Calculated properties

Q: What does transition-state theory on HSE06-D3(BJ)//r²SCAN+rVV10 give for the etch step (*O)(*Si)(*SiH)SiH + HCl(g) → (*Si)(*SiH)SiHCl + *OH (HCl breaking the Si-O back bond; O inserted in one of its back bonds) on Si(100)-(2×1), with one H on each dimer atom (1.18 nm² cell) (remark: r2SCAN+rVV10 missed its lab check on barriers)?
A: The log10 of the elementary-step rate per free surface site in s⁻¹ from the gas at p = 1 Torr and T = 25 °C is -10.7, the log10 of the elementary-step rate per free surface site in s⁻¹ from the gas at p = 1 Torr and T = 250 °C is -5.0, the log10 of the elementary-step rate per free surface site in s⁻¹ from the gas at p = 1 Torr and T = 600 °C is -1.9, the log₁₀ of the surface reaction rate constant k (s⁻¹) from the adsorbed state at 25 °C is -6.4, the log₁₀ of the surface reaction rate constant k (s⁻¹) from the adsorbed state at 250 °C is 1.4 and the log₁₀ of the surface reaction rate constant k (s⁻¹) from the adsorbed state at 600 °C is 5.5.

Task: estimate the transition-state theory on HSE06-D3(BJ)//r²SCAN+rVV10 with a CCSD(T) cluster correction result for the reaction O-H* + SiHCl3 → O-SiCl3* + H2 (first ligand exchange) on a-SiO2 (4.1 OH/nm²) (slab area 1.45 nm² per cell) (remark: r2SCAN+rVV10 missed its lab check on barriers; one patch of a glass that a learned potential made).
Answer: common logarithm of the reaction rate in s⁻¹ per open site under 1 Torr of reactant gas at 100 °C -9.6, common logarithm of the reaction rate in s⁻¹ per open site under 1 Torr of reactant gas at 200 °C -7.5, common logarithm of the reaction rate in s⁻¹ per open site under 1 Torr of reactant gas at 300 °C -6.1, common logarithm of the reaction rate in s⁻¹ per open site under 1 Torr of reactant gas at 400 °C -5.1, log10 k for the surface reaction of the adsorbed reactant (k in s⁻¹, 100 °C) -7.7 and log10 k for the surface reaction of the adsorbed reactant (k in s⁻¹, 200 °C) -3.7

Task: estimate the transition-state theory on HSE06-D3(BJ)//r²SCAN+rVV10 result for the etch step (*Ge)(*GeF)(*Si)SiF + HF(g) → (*GeF)(*Si)SiF2 + *GeH (HF breaking the Si-Ge back bond) on fluorine-passivated Si0.5Ge0.5(100)-2×1 surface with a single F bonded to every dimer atom (initial coordination shell of Si: F at 1.59 Å, Si at 2.35 Å, two Ge at 2.39 and 2.47 Å, rupture of the 2.39 Å bond, supercell area 1.22 nm²) (remark: r2SCAN+rVV10 missed its lab check on barriers; one random arrangement of the alloy).
Answer: log10 of the elementary-step rate per free surface site in s⁻¹ from the gas at p = 1 Torr and T = 25 °C -16.6, log10 of the elementary-step rate per free surface site in s⁻¹ from the gas at p = 1 Torr and T = 250 °C -8.2, log10 of the elementary-step rate per free surface site in s⁻¹ from the gas at p = 1 Torr and T = 600 °C -3.6, log₁₀ of the surface reaction rate constant k (s⁻¹) from the adsorbed state at 25 °C -14.0, log₁₀ of the surface reaction rate constant k (s⁻¹) from the adsorbed state at 250 °C -2.6 and log₁₀ of the surface reaction rate constant k (s⁻¹) from the adsorbed state at 600 °C 3.4